Calculated properties

formula & space group & system & method & remark & result \\
\hline
alpha-Si$_{3}$N$_{4}$ & - & Ti on the Si site, Wyckoff position 6c, coordinated by 4 N at an average distance of 1.74 Å & r²SCAN with HSE06 band edges & less sure for a partly filled d or f shell; a charge may not be stable; an unsure finite-size correction; may be too deep; the carriers may be the host's own; the host's gap may be too narrow; this method missed its lab check & (-2/-3) thermodynamic transition level above the valence band edge 6.09 eV; (-2/-3) thermodynamic transition level below the conduction band edge 0.04 eV \\
gaseous Al(NEt2)2 & - & name: bis(diethylamido)aluminium & binary-encounter-Bethe (BEB) theory on G0W0 levels//ωB97X-D3(BJ) & not checked against measurements & total electron-impact ionization cross section at 50 eV 31.3 Å²; total electron-impact ionization cross section at 70 eV 32.7 Å²; total electron-impact ionization cross section at 100 eV 31.4 Å²; total electron-impact ionization cross section at 200 eV 24.5 Å²; total electron-impact ionization cross section at 500 eV 14.2 Å²; total electron-impact ionization cross section at 1000 eV 8.54 Å² \\
bare monoclinic HfO2(-111) & - & O atom (bonded to C) of intact adsorbed CO, coverage 0.76 per nm² & r²SCAN ΔSCF on r²SCAN+rVV10 geometries & its lab check passed, but had no case like this; less sure, as electrons probably drifted into a level that the hole pulls down & binding energy E$_{b}$ of the oxygen 1s level with respect to the vacuum level of the surface without adsorbates (calibrated to one measured line) 540.75 eV; ΔBE(O 1s) vs. the substrate peak 5.27 eV; final-state contribution to the O 1s core-level shift relative to the substrate peak 1.52 eV \\
loss of one H atom from adsorbed CHCF$_{2}$ to the Rh(100) surface, leaving CCF$_{2}$* and H* & - & - & optB88-vdW//rev-vdW-DF2 & the same calculation in rev-vdW-DF2 missed its lab check & intrinsic activation energy of the surface step, from the adsorbed reactant 0.49 eV \\
AlN(0001), with three F for every four top Al atoms & - & N atom (bonded to 2 C and Hf; one of 2 alike) of intact adsorbed Hf(NMe2)4, coverage 1.00 per nm² & r²SCAN on r²SCAN+rVV10 geometries & the slab has an unscreened polarization field; partly dissociated, with a bond stretched by over 18%; a bond of the surface opens & Bader charge on N in the ground state -1.29 e; N Bader charge (core-hole state, incl. hole charge) -1.20 e; ΔN$_{Bader}$ of the adsorbate (core-hole state minus ground state, overestimates charge transfer) 0.14 \\
the reaction Co(EtCp)2(g) + 14 NH3(g) → Co(s) + 14 HCN(g) + 23 H2(g) & - & - & r²SCAN+rVV10//rev-vdW-DF2 & this method missed its lab check, putting depositions too far uphill & reaction energy (electronic) 33.89 eV; Δ$_{r}$G at 200 °C, p$_{i}$ = 1 bar for every gas 14.52 eV; Δ$_{r}$G at 300 °C, p$_{i}$ = 1 bar for every gas 11.60 eV; Δ$_{r}$G at 400 °C, p$_{i}$ = 1 bar for every gas 8.61 eV \\
Cl migration (inward) at IrSi(011) (Si termination) & - & b < a < c convention, Cl at 1.3 atoms/nm², from its ground-state adsorption site into its ground-state site within 2.15 Å & BEEF-vdW + harmonic transition-state theory on rescaled rev-vdW-DF2 geometries and vibrations & not checked against measurements; a whole plane shifted sideways, so it may depend on the slab's size; the saddle leads to a state with a displaced host atom & log₁₀ rate constant (s⁻¹) at 200 °C -64.2; log₁₀ rate constant (s⁻¹) at 300 °C -50.9; log₁₀ rate constant (s⁻¹) at 400 °C -41.6 \\
regular silicon-oxygen bond near the interface of amorphous HfO$_{2}$ on amorphous SiO$_{2}$ & - & 1.3 Å into the amorphous SiO2 from interface 1, total charge 0, reaction: among the atoms of Si-O + HCl, a step that breaks Cl-H and forms O-H and Si-Cl & HSE06 + transition-state theory with a kT/h prefactor & one path at one site in one model; a more direct path may be much lower; more than one step, with one saddle converged; not checked against measurements & order of magnitude, log10(k/s⁻¹), of the forward rate with zero-point vibrational energy correction at 125 °C -20.5; order of magnitude, log10(k/s⁻¹), of the forward rate with zero-point vibrational energy correction at 400 °C -6.6 \\
lanthanum-doped HfO$_{2}$ in the polar Pca2_1 phase, La on 6.25% of cation sites with compensating V_O on 1.56% of O sites & - & -3% biaxially strained (111) film, disorder represented by a single Hf$_{30}$La$_{2}$O$_{63}$ SQS, concerted polarization flip, polar and spacer layers exchanging roles & r²SCAN+rVV10 & this method missed its lab check; real films switch at far lower fields & intrinsic coercive field from the maximum slope of the switching path, forward 8.1 MV/cm; intrinsic coercive field from the maximum slope of the switching path, backward 7.5 MV/cm \\
tetragonal rutile SnO$_{2}$ & - & Li on the Sn site, in the q = -3 charge state & HSE06 (partly with r²SCAN force constants) + T-matrix & not checked against measurements; the defect's scattering is probably a little low; a charged defect's resonance can depend on the cell's size & frequency of the lowest phonon-scattering resonance, sharp or broad, determined from scattering phase shifts 3.1 THz \\
Cu$_{3}$Sn(100) slab & Pmmn & D0a structure, axes b < c < a, 16.4 Å slab, relaxed in the 1×1 cell, cut between atomic planes 1.35 Å apart, with Cu and Sn outermost on one side and Cu on the other, on the side cut with Cu and Sn outermost, for the Cu atom 1.41 Å below the outermost atom & r2SCAN meta-GGA & - & z − z$_{bulk}$ (z along the outward surface normal) 0.05 Å; in-plane shift Δr$_{∥}$ from the bulk lattice site 0.00 Å; q$_{Bader}$ -0.14 e; nearest-neighbour Cu-Cu distance 2.578 Å \\
As$_{2}$Se$_{3}$ glass & - & reaction As-Se + HCl → As-Cl + H-Se of one molecule with one As-Se bond, one bond selected for low TS and product energies, r = 2.43 Å, CN(attacked As) = 3 Se, CN(leaving Se) = 2 As, angle at the leaving atom 88° & PBE0-D3(BJ) on r²SCAN+rVV10 geometries & a learned potential made the glass & theoretical band gap E$_{g}$ at Γ of the pristine host (no molecule present) 2.62 eV; theoretical Γ-point band gap of the supercell in the pre-reaction complex 2.56 eV; theoretical Γ-point electronic gap of the cell in the reaction's final state 2.60 eV \\
monoclinic Ga$_{2}$O$_{3}$ & - & Re on the Ga site, 6-fold O-coordinated Ga site, mean distance 2.00 Å, total magnetic moment 1 μB for q = +3 and 2 μB for q = +2 & HSE06 hybrid DFT & the carrier changes its orbital on the way; from an extrapolated curve; such barriers missed their lab check, and real ones can be far lower & classical electron capture barrier at charge +3 from the configuration coordinate diagram 1.06 eV \\
gaseous NiF(iPr-amd) & - & name: (N,N'-diisopropylacetamidinato)fluoronickel & ωB97M-V//ωB97X-D3(BJ) & - & multiplicity of the most stable spin state 3 \\
amorphous In-Ga oxide (In:Ga = 1:5) & - & O atom (of a hydroxyl; neighbours Ga at 1.89 Å (which has 4 O), Ga at 1.90 Å (4 O); H at 1.018 Å; 1.02 Å from the defect) at interstitial H (charge +1; as a hydroxyl; nearest metals Ga at 2.3 Å, Ga at 2.5 Å, Ga at 2.6 Å, Ga at 3.0 Å and Ga at 3.2 Å) & r²SCAN with a full core hole & such values missed their lab check; a learned potential made the glass & O K-edge absorption onset shift relative to the same atom without the defect 2.52 eV; defect-induced shift of the same atom's O K-edge absorption centroid 1.45 eV \\
Si dangling bond (backed by three O) with Sb in place of the Si near the interface of SiO2 on Si0.75Ge0.25(001) strained to Si & - & 3.6 angstroms inside the SiO$_{2}$ (amorphous) from interface 2 & HSE06 hybrid DFT & one site in one model; shallow levels aren't counted & stable charge state q for E$_{F}$ anywhere in the Si$_{0.75}$Ge$_{0.25}$ band gap 0.00 e \\
diffusion of the Si vacancy along the (211) twin boundary in C11b MoSi2 & - & - & r2SCAN meta-GGA & not checked against measurements & segregation energy referenced to the identical defect in bulk MoSi$_{2}$ (negative values favor segregation) -0.92 eV \\
Mo2C & Pbcn & Os migration by the vacancy mechanism, on Mo's site, paired with a vacancy of Mo, axes a < c < b & RPBE on r²SCAN geometries & not checked against measurements; activation energies built on it missed their lab check & in-plane migration barrier, (010) plane 2.74 eV; upper limit on the migration energy for diffusion in all three dimensions 2.83 eV; energy of the highest solute–vacancy exchange transition state above the lowest-energy solute–vacancy pair 2.49 eV \\
α-Al$_{2}$O$_{3}$ & R$\bar{3}$c & complex formed by N on the O site and Ca on the Al site, charge +1, spin 1/2, about C1 symmetry, nucleus: O with 1 N at 1.42 Å and 2 Al at 1.87 to 2.07 Å, 1.42 Å from the atom with the most spin & r²SCAN on HSE06 geometries & this charge is never the stable one; in a test radical the isotropic part was over 25% off the all-electron value & isotropic ¹⁷O hyperfine constant A$_{iso}$ -15.0 MHz; anisotropic part b of the ¹⁷O hyperfine interaction (A∥ = a$_{iso}$ + 2b) -15.4 MHz \\
hydroxylated hexagonal (wurtzite) ZnO(10$\bar{1}$0) with terminal OH at 3.0, bridging OH at 3.0 and H$_{2}$O at 3.0 per nm² & - & Hf atom (in C6H18HfN3; bonded to 3 N, and to 2 O of the surface) of the adsorbed product of the step O-H* + Hf(NMe2)4 → O-Hf(NMe2)3* + HNMe2, adsorbate coverage of 0.75 per nm² & r²SCAN on r²SCAN+rVV10 geometries & the product may have lower forms & Bader charge on Hf in the ground state 2.44 e; Hf Bader charge (core-hole state, incl. hole charge) 2.47 e; ΔN$_{Bader}$ of the adsorbate (core-hole state minus ground state, overestimates charge transfer) 0.24 \\
dangling bond on an As atom bonded to two Ga and one As, near the interface of Al$_{2}$O$_{3}$ deposited on the As-terminated GaAs(001) surface & - & 1.6 Å into the GaAs from interface 2, the lower As-terminated (001) face of GaAs against Al2O3, total charge 0, reaction: As-H + H2O → As-OH + H2 & HISS & one path at one site in one model; an end point may not be fully relaxed; the path dips below its start; not checked against measurements & reaction energy (negative = exothermic) 0.57 eV \\
In-Ga-O in the amorphous phase (In:Ga at. ratio 1:1) & - & In atom (bonded to 6 O; to 7 O without the defect; 2.21 Å from the defect) at an O vacancy (charge 0; the missing O was bonded to 2 In and 2 Ga; nearest metals Ga at 1.3 Å, In at 1.9 Å, In at 2.2 Å, Ga at 2.6 Å and Ga at 3.6 Å) & HSE06 on r²SCAN geometries & such values missed their lab check, which had only other elements; a learned potential made the glass & C_Q(¹¹⁵In) -73 MHz \\
wz-MgO with 8 Be in place of Mg in 16 formula units & - & single quasi-random supercell, zero stress & r²SCAN+rVV10 & not checked against measurements; the rock-salt cell is probably only metastable; the rock-salt cell is far from its ideal form; the wurtzite cell's phonons weren't tested & energy relative to rock salt -53.2 meV per formula unit \\
N at the Σ5 (310)[001] symmetric tilt grain boundary in bcc W & - & interstitial impurity, 6.3 impurity atoms per nm² & PBEsol with spin–orbit coupling + Landauer transport & the same calculation in r2SCAN missed its lab check on pure metals' clean boundaries; the solute changed the boundary's structure; may not be converged & segregation-induced change in GB specific resistance 0.59 fΩ m²; RA product 1.83 fΩ m²; mean electron reflection probability 59.6 %; Landauer conductance per unit area 0.3261 ×10¹⁵ S/m² \\
cubic diamond (C) & - & complex formed by a H interstitial and a substitutional S impurity, charge -1, Cs symmetry, local vibrational mode: the highest of 3, mainly a stretch of S-H & r2SCAN meta-GGA & - & single-mode anharmonic fundamental ν$_{01}$ 3036 cm-1; anharmonic v = 0 → 2 transition wavenumber 5992 cm-1; anharmonic fundamental ν$_{01}$ after H → D isotopic substitution 2188 cm-1; hydrogen-to-deuterium ratio of anharmonic vibrational wavenumbers 1.387; relative anharmonic shift from the harmonic wavenumber -2.6 % \\
free-standing TiO$_{2}$ in the rutile structure (P42/mnm, (110) slab, thickness = 6 cation layers) & - & (2×1) slab cell, clean, 2 Y-for-Ti substitution and 1 V_O per 38 Å² surface unit cell, dopants in the surface cation plane & r²SCAN on r²SCAN+rVV10 geometries & the same calculation in r2SCAN+rVV10 missed its lab check; includes a lasting rearrangement of the host & energy change on moving Y from the middle of the film to this layer (negative if favorable) -0.428 eV per Y \\
I-doped ZnSe (F-43m, 6.9×10²⁰ cm⁻³, 3.12% of Se sites substituted) & - & periodic neutral impurities, r2SCAN lattice of the undoped host, spin-orbit coupling neglected & r2SCAN meta-GGA & not checked against measurements & doped-to-undoped band velocity ratio at the Fermi surface, corrected for supercell band folding 0.99; Bloch character of the unfolded band at the Fermi energy 97 %; contribution of iodine orbitals to the band on the Fermi surface (FS) 1.1 %; percentage contribution of the replaced atom to the undoped band at the Fermi level 1.7 % \\
HF-induced splitting of the Si–N bond in a water-solvated silicon nitride cluster (Si(NH$_{2}$)$_{2}$(OH)-NHSiH$_{3}$) & - & no further explicit waters, etchant at 1 mol/L, associative path & ωB97M-V/C-PCM//B3LYP-D4 & this method missed its lab check & ΔG$_{PC}$ relative to isolated reactants (T = 25 °C) -62.7 kJ mol⁻¹ \\
densified glassy SiO$_{2}$ with a single Rh interstitial & - & q = 0, mean over supercells & r²SCAN+rVV10 on r²SCAN geometries & not checked against measurements; the glass is a bond-switching model & E$_{m}$ for migration 10 Å away from the lowest-energy site 1.10 eV \\
amorphous SiO$_{2}$ containing 1.4 free OH per nm² & - & ligand transfer O* + COF2 → O-COF* + F*, which hands F to a top Si atom (originally bonded to 4 O), simulation cell with a 1.45 nm² cross-section parallel to the surface & r²SCAN+rVV10 & one patch of a glass that a learned potential made; the site is in a strained three-membered ring; the surface is metastable, as it has a lower form & Bader charge on the reacting Si atom in the transition state 3.34 e; Bader charge on the reacting O atom in the transition state -1.45 e; Bader charge on the reacting C atom in the transition state 2.30 e; Bader charge on the reacting F atom in the transition state -0.67 e \\
reaction chd* → cyclo[CH2CHCHCHCHCH]* + H* on Ru(0001) precovered with 1.9 (Cp) per nm² & - & 1.59 nm² cell, chd: 1,3-cyclohexadiene & harmonic transition-state theory on rev-vdW-DF2 & this method missed its lab check on clean surfaces' barriers; any barrier to entering the layer is left out; may be too fast, as any rise to the separated fragments isn't counted & log10 of the reactive uptake coefficient at 300 °C, excluding site blocking by the layer 0.0 \\
initially bare GaN(10-10), after replacing 4.1 N per nm² by 3 F each & - & 0.99 nm² cell & RPBE//r²SCAN+rVV10 & - & vacuum-level shift ΔE$_{vac}$ from the unmodified surface, with the slab-interior potential as reference 2.46 eV \\